DFT results

Calculations on NaMgAlP$_{2}$ (P3m1, trigonal) with hybrid DFT (HSE06) yield a magnetic moment per atom of 0.0 μB per atom.